Simulation summary

| crystal | method | remark | result |
|---|---|---|---|
| scandium monosilicide on a cadmium telluride (110) substrate | r²SCAN with HSE06 band edges | this method failed a lab check: a barrier's change between two contacts on one III–V crystal; this method failed a lab check: a barrier's change between two nitrides or other such compounds on Si or Ge | n-type barrier height 0.189 eV; p-type barrier height 1.05 eV |
| fcc aluminum(111) deposited on zircon-type gadolinium vanadate (100) | r²SCAN+rVV10 with HSE06 band edges | this method failed a lab check: a barrier's change between two metals on one substrate; 4f levels left out | n-type barrier height 0.394 eV; p-type barrier height 4.07 eV |
| cubic titanium nitride (100) deposited on defect chalcopyrite zinc indium selenide (100) | r²SCAN+rVV10 with HSE06 band edges | this method failed a lab check: a barrier's change between two metals on one substrate | n-type barrier height 0.596 eV; p-type barrier height 1.22 eV |
| P63/mmc Ti(0001) on C2/m Al2O3(100) | r²SCAN+rVV10 with HSE06 band edges | this method failed a lab check: a barrier's change between two metals on one substrate | n-type barrier height 1.52 eV; p-type barrier height 5.12 eV |
| rhodium(001)–hafnium oxide (001) (tetragonal zirconia structure) interface | r²SCAN+rVV10 with HSE06 band edges | - | n-type barrier height 2.34 eV |
| fcc gold(111) deposited on orthorhombic disilicon dinitride oxide (010) | r²SCAN+rVV10 with HSE06 band edges | this method failed a lab check: a barrier's change between two metals on one substrate | n-type barrier height 4.63 eV; p-type barrier height 2.02 eV |
| orthorhombic FeAl$_{3}$Si$_{2}$(100) deposited on tetragonal CdZnTe$_{2}$(112) [zincblende (110)] | r²SCAN+rVV10 with HSE06 band edges | this method failed a lab check: a barrier's change between two metals on one substrate | n-type barrier height 0.500 eV; p-type barrier height 1.03 eV |
| iron(110)/monolayer WSi$_{2}$N$_{4}$ | r²SCAN+rVV10 with HSE06 band edges | this method failed a lab check: a barrier's change between two contacts, against spectra | n-type barrier height 0.936 eV; p-type barrier height 1.76 eV |
| I4/mmm WSi2(101) on I4/mmm La2O2Te(101) | r²SCAN+rVV10 with HSE06 band edges | this method failed a lab check: a barrier's change between two metals on one substrate | n-type barrier height 2.69 eV; p-type barrier height -0.0718 eV |
| monoclinic Nb$_{2}$Se$_{3}$(10$\bar{1}$) deposited on rhombohedral NaErS$_{2}$(0001) | r²SCAN+rVV10 with HSE06 band edges | this method failed a lab check: a barrier's change between two metals on one substrate; 4f levels left out | n-type barrier height 2.84 eV; p-type barrier height 0.296 eV |
| Ba(110) on Sc2O3(110) (bixbyite structure) | r²SCAN+rVV10 with HSE06 band edges | - | n-type barrier height 1.03 eV |
| Pt(111) on SrF2(110) (fluorite structure) | r²SCAN+rVV10 with HSE06 band edges | - | n-type barrier height 5.07 eV |
| cubic MgAu(111) deposited on β-YSF(0001) | r²SCAN+rVV10 with HSE06 band edges | this method failed a lab check: a barrier's change between two metals on one substrate | n-type barrier height 0.274 eV; p-type barrier height 3.26 eV |
| ruthenium(0001)–hafnium oxide (210) (polar orthorhombic hafnia structure) interface | r²SCAN+rVV10 with HSE06 band edges | - | n-type barrier height 2.67 eV |
| P6/mmm ThNi2(0001) on P-3m1 SrMg2N2(0001) | r²SCAN+rVV10 with HSE06 band edges | this method failed a lab check: a barrier's change between two metals on one substrate | n-type barrier height 1.30 eV; p-type barrier height 1.64 eV |
| amorphous Y2O3 on GaN | r²SCAN with hybrid band edges | a learned potential made the glass; this method failed a lab check: barrier for electrons | CBO (insulator − the semiconductor) 1.43 eV |
| nickel monoaluminide (110)–yttrium fluoride (010) (β-YF3 type) interface | r²SCAN+rVV10 with HSE06 band edges | - | n-type barrier height 3.37 eV |
| monolayer SnS2 on Ru(10-11) | r²SCAN+rVV10 with HSE06 band edges | the sheet didn't stay whole; this method failed a lab check: a barrier's change between two contacts, against spectra | n-type barrier height 0.897 eV; p-type barrier height 1.57 eV |
| Ir on CdS(0001) | r²SCAN with HSE06 band edges | this method failed a lab check: a barrier's change between two contacts on one III–V crystal; this method failed a lab check: a barrier's change between two nitrides or other such compounds on Si or Ge | n-type barrier height -0.618 eV; p-type barrier height 2.78 eV |
| tetragonal dicobalt boride (211) deposited on rhombohedral KLaO$_{2}$(10$\bar{1}$4) | r²SCAN+rVV10 with HSE06 band edges | this method failed a lab check: a barrier's change between two metals on one substrate | n-type barrier height 1.85 eV; p-type barrier height 3.28 eV |
| P63/mmc Ti2InN(0001) on P21/c LaTaO4(100), fit 3 | r²SCAN+rVV10 with HSE06 band edges | this method failed a lab check: a barrier's change between two metals on one substrate | n-type barrier height 0.111 eV; p-type barrier height 4.89 eV |
| nickel(100)/monolayer α-In$_{2}$Se$_{3}$ (octahedral indium down) | r²SCAN+rVV10 with HSE06 band edges | the sheet didn't stay whole; this method failed a lab check: a barrier's change between two contacts, against spectra | n-type barrier height 0.0342 eV; p-type barrier height 1.50 eV |
| Cmcm NiB(010) on P-3m1 Ba5Nb4O15(0001) | r²SCAN+rVV10 with HSE06 band edges | this method failed a lab check: a barrier's change between two metals on one substrate | n-type barrier height 1.97 eV; p-type barrier height 2.13 eV |
| L12 HfIr$_{3}$(111) deposited on rhombohedral KLaTe$_{2}$(0001) | r²SCAN+rVV10 with HSE06 band edges | this method failed a lab check: a barrier's change between two metals on one substrate | n-type barrier height 1.99 eV; p-type barrier height -0.0335 eV |
| CuZn(110)/monolayer MoSi$_{2}$N$_{4}$ | r²SCAN+rVV10 with HSE06 band edges | this method failed a lab check: a barrier's change between two contacts, against spectra | n-type barrier height 0.864 eV; p-type barrier height 1.51 eV |
| ruthenium(11$\bar{2}$0)/monolayer MoSSe (Se side down) | r²SCAN+rVV10 with HSE06 band edges | this method failed a lab check: a barrier's change between two contacts, against spectra | n-type barrier height 1.04 eV; p-type barrier height 0.908 eV |
| cubic TaIr$_{3}$(100) deposited on tetragonal tin monoxide (001) | r²SCAN+rVV10 with HSE06 band edges | this method failed a lab check: a barrier's change between two metals on one substrate | n-type barrier height -0.372 eV; p-type barrier height 0.614 eV |
| palladium(001)–hafnium oxide (100) (polar orthorhombic hafnia structure) interface | r²SCAN+rVV10 with HSE06 band edges | - | n-type barrier height 2.47 eV |
| rhombohedral B$_{13}$C$_{2}$(01$\bar{1}$2) deposited on monoclinic strontium pyroborate (100) | r²SCAN+rVV10 with HSE06 band edges | this method failed a lab check: a barrier's change between two metals on one substrate | n-type barrier height 2.12 eV; p-type barrier height 4.05 eV |
| B2 PrMg(100) deposited on trigonal calcium metaantimonate (10$\bar{1}$1) | r²SCAN+rVV10 with HSE06 band edges | this method failed a lab check: a barrier's change between two metals on one substrate; 4f levels left out | n-type barrier height 0.214 eV; p-type barrier height 4.59 eV |
| cubic scandium monoselenide (100) deposited on olivine-type calcium orthogermanate (100), lattice match 2 | r²SCAN+rVV10 with HSE06 band edges | this method failed a lab check: a barrier's change between two metals on one substrate | n-type barrier height 0.483 eV; p-type barrier height 4.97 eV |
| cubic TiW(100) [bcc (100)] deposited on tetragonal Ca$_{4}$Sb$_{2}$O(001) | r²SCAN+rVV10 with HSE06 band edges | this method failed a lab check: a barrier's change between two metals on one substrate | n-type barrier height -0.138 eV; p-type barrier height 1.50 eV |